Computed values

r2SCAN+rVV10 predicts that a surface Cu atom (bonded to O, and to Cl of the adsorbate; 0.7 Å below the adsorbate-free surface's top heavy atom) beside reacted SiHCl3 (split into Cl2HSi (on Cu and O) and Cl (on Cu)) on pristine Cu2O (111) facet (surface coverage 0.81 nm⁻²) (remark: another termination may be more stable; the surface is metastable, as it has a lower form; includes a rearrangement of the slab; other products may be lower) has a bond distance R(Cu–O) of 1.85 Å and a length of the Cu-Cl bond to the adsorbed species of 2.10 Å.